## interstitial oxygen near the interface between Al$_2$O$_3$ and Ge(001), 0.1 Å into the amorphous Al2O3 from interface 2, the lower (001) face of Ge against Al2O3, bonded to 1 Al + 2 Ge at charge 0, bonded to 2 Ge at charge -2
DFT-HSE06 results
remark: one site in one model; its rebonding leaves an atom further out short of a bond; the defect moves or rebonds away from this site; this method missed its lab check
isotropic 73Ge hyperfine parameter at the most spin-polarized atom in charge state -1: -47.0 MHz

## Ge dangling bond (backed by two Si and one Ge) with added OH near the interface of SiO2 on relaxed Si0.5Ge0.5(001), depth in Si$_{0.5}$Ge$_{0.5}$ = 0.9 Å, relative to interface 1
DFT-HSE06 results
remark: one site in one model; the passivant also bonds to other atoms; its rebonding leaves an atom further out short of a bond; this method missed its lab check
isotropic 73Ge hyperfine parameter at the most spin-polarized atom in charge state +1: -92.8 MHz